DFT results

DFT (PBEsol) gives the (10-10) surface of Sr2RhGa6 (P-3m1) (20.8 Å film) a vacuum work function of 2.72 eV.
r2SCAN meta-GGA predicts that a (010)-oriented HfZrVN₃ surface (Imm2, No. 44) (6.7 Å film) has a total magnetic moment per atom of 0.35 μB per atom.
r2SCAN meta-GGA predicts that a (101̄0)-oriented Ti₂Ru₃Ga surface (P3̄m1, No. 164) (11.1 Å film) has a vacuum work function of 4.11 eV.
TM gives MgCu₃S₂Te₂ (C2, No. 5) a near-Fermi-level density of states (DOS, window half-width ≈ 0.4 eV) of 0.515 states/eV per atom.
r2SCAN meta-GGA gives Ba₄Mg₄As₃PO₂ (Amm2, No. 38) a formation energy of -1.63 eV/atom.
TASK predicts that MnCuFe8Pd4Ni2 (I4/mmm) has a near-Fermi-level density of states (DOS, window half-width ≈ 0.4 eV) of 0.643 states/eV per atom, a DOS spin polarization near EF of -60.98 % and a largest on-site spin moment of 3.405 μ_B.
WC gives a (100)-oriented Pd₂NiF₈ surface (C2/m, No. 12) (4.5 Å film) (remark: not the ground state; doubtful) a total magnetic moment per atom of 0.13 μB per atom.
DFT (PBEsol) predicts that a neutral tellurium vacancy in RbTe (Pbam, No. 55) (32-atom cell) has a theoretical largest energy gap near the Fermi level of 0.900 eV and a theoretical gap between the highest occupied and lowest unoccupied levels of 0.900 eV.
rVV10 gives a neutral Se interstitial in Mo3VS5Se3 (P3m1) (36-atom cell) a near-Fermi-level density of states (DOS, window half-width ≈ 0.4 eV) of 0.204 states/eV per atom, a DOS spin polarization near EF of -21.03 %, a cell spin magnetic moment of 2.162 μ_B and a largest on-site spin moment of 0.612 μ_B.
DFT (PBEsol) predicts that Co₅Pt₃Pd₂ (P4/mmm, No. 123) has a bulk modulus of 236 GPa.
r2SCAN meta-GGA predicts that a (100)-oriented CaRhGa₃ surface (I4mm, No. 107) (12.6 Å film) (remark: doubtful: the cell's symmetry or starting geometry may have kept it from a lower structure) has a film thickness (nucleus to nucleus) of 12.24 Å.
DFT (PBEsol) predicts that a neutral platinum vacancy in Rh₄PtGa₅ (P4/mmm, No. 123) (40-atom cell) has a near-Fermi-level density of states (DOS, window half-width ≈ 0.4 eV) of 0.355 states/eV per atom.
HSE06+D3 predicts that an ultrathin sheet of ordered Ga₀.₅Al₀.₅Se₀.₅S₀.₅ (P3m1, No. 156) (4 layers) has a cleavage energy of 0.23 J m-2.
HSE06 hybrid DFT gives a neutral zirconium vacancy (site 1 of 2) in Zr₃Pt₄Sb₄ (I4̄2m, No. 121) (33-atom cell, from the pure elements) (remark: doubtful: it includes the strain energy of another functional's geometry) a formation energy E_f of 5.54 eV.
DFT (PBEsol) gives KNbO₃ (potassium niobium oxide) (R3̄, No. 148) a mass density of 3.979 g/cm^3, an average nearest-neighbor distance of 2.057 Å, a unit cell dimension a of 5.438 Å, a lattice parameter c of 17.60 Å and an average distance between K and its 6 nearest neighbours of 2.709 Å. In the lab, KNbO3 (orthorhombic, Amm2) shows a density of 4.621 g/cm³ (single crystal).
optB88-vdW predicts that a (112̄0)-oriented BaPd₂Ge surface (R3̄m, No. 166) (13.1 Å film) has a vacuum work function of 2.82 eV.